1. interstitial hydrogen close to the interface of SiO2 with the (11-20) face of 4H-SiC, on the a-SiO2 side, 1.8 Å from interface 1, bonds to O: 1 at charge +1, 1 at charge -1: HSE06 (remark: one site in one model; the H stays a proton, with its electrons on the stack's own atoms; this method missed its lab check) isotropic part of the C-13 hyperfine tensor on the atom with the most spin, charge state 0 98.6 MHz